DFT results

r2SCAN-D4/SMD//B3LYP-D4 run on Zr–O bond cleavage in Zr(OH)3-OZr(OH)3 (a cluster model of ZrO2) by F⁻ in aqueous solution, 6 further explicit waters, etchant at 1 mol/L, an alternative to the lowest path found, a path on which the metal first binds the new group (remark: this method missed its lab check; the metal has fewer neighbors than in many solids, so may react far more easily than its film; the metal may hold too few waters; ωB97M-V's barriers on metals are below measured ones; forms with a further bridge, which can be much lower, were left out) finished: free energy of activation ΔG_act (25 °C, max. rise from reactants or any prior minimum) = 50.3 kJ/mol
PBE0-D3(BJ)/SMD//B3LYP-D4 run on aqueous cleavage of the Si-H bond of SiH(CH3)2-H (a cluster model of hydrogen-rich SiC or SiCO) by F⁻, 3 further explicit waters, etchant at 1 mol/L, associative path (remark: this method missed its lab check) finished: free energy of activation ΔG_act (25 °C, max. rise from reactants or any prior minimum) = 98.8 kJ/mol, log10 of the per-bond transition state theory rate in s⁻¹ at 25 °C in 1 M etchant = -4.5
r2SCAN-D4/SMD//B3LYP-D4 run on aqueous-phase scission of the silicon–oxygen bond in Si(OSiH3)F2-OSiH3 (a molecular model for SiO2) by the HF2⁻ ion, 4 further explicit waters, etchant at 1 mol/L, an alternative to the lowest path found, associative path (remark: this method missed its lab check) finished: free energy of activation ΔG_act (25 °C, max. rise from reactants or any prior minimum) = 27.2 kJ/mol
r2SCAN-D4/SMD//B3LYP-D4 run on aqueous-phase oxidation by the HO2⁻ anion of the Si–H bond in SiGe modeled as a SiH(GeH3)(OH)–H cluster, 3 further explicit waters, etchant at 1 mol/L, multistep oxidation (remark: this method missed its lab check) finished: free energy of activation ΔG_act (25 °C, max. rise from reactants or any prior minimum) = 37.1 kJ/mol, log10 of the per-bond transition state theory rate in s⁻¹ at 25 °C in 1 M etchant = 6.3
LC-ωPBE-D3(BJ)/SMD//B3LYP-D4 run on Ge–O bond cleavage in Ge(OH)3-OH by H2O in the aqueous phase, 3 further explicit waters, in pure water, an alternative to the lowest path found, associative path (remark: this method missed its lab check) finished: free energy of activation ΔG_act (25 °C, max. rise from reactants or any prior minimum) = 64.5 kJ/mol
r2SCAN-D4/SMD//B3LYP-D4 run on the aqueous cleavage of the Si-N bond of SiF3-NHSi(CH3)3 (a cluster model of SiCN) by HF2⁻, 3 further explicit waters, etchant at 1 mol/L, associative path (remark: this method missed its lab check; ωB97M-V's Si-N barriers are far below those from measured etch rates) finished: free energy of activation ΔG_act (25 °C, max. rise from reactants or any prior minimum) = 33.1 kJ/mol, log10 of the per-bond transition state theory rate in s⁻¹ at 25 °C in 1 M etchant = 7.0
r2SCAN-D4/SMD//B3LYP-D4 run on the aqueous cleavage of the Si-C bond of Si(OH)3-CH2Si(OH)3 (a cluster model of SiC or SiCO) by HF, 3 further explicit waters, etchant at 1 mol/L, associative path (remark: this method missed its lab check) finished: free energy of activation ΔG_act (25 °C, max. rise from reactants or any prior minimum) = 134.1 kJ/mol, log10 of the per-bond transition state theory rate in s⁻¹ at 25 °C in 1 M etchant = -10.7
r2SCAN-D4/SMD//B3LYP-D4 run on the aqueous oxidation of the Si-Ge bond of SiH(OH)2-GeH3 (a cluster model of SiGe) by H2O2 with F⁻, 3 further explicit waters, etchant at 1 mol/L, its parts already together, multistep oxidation (remark: this method missed its lab check; ωB97M-V's barriers for Ge and SiGe are far above those from measured etch rates) finished: free energy of activation ΔG_act (25 °C, max. rise from reactants or any prior minimum) = 32.3 kJ/mol, lg(k/s⁻¹) per bond from Eyring theory at 25 °C and c(preassociated etchant) = 1 mol/L = 7.1